{"formula": "Ta3Ag", "sg": "C2/m", "xc": "PBEsol", "energy of formation [eV/atom]": 0.06}
{"formula": "Rb3GdMgHfO6", "sg": "P-6c2", "xc": "r2SCANh", "energy of formation [eV/atom]": -2.72}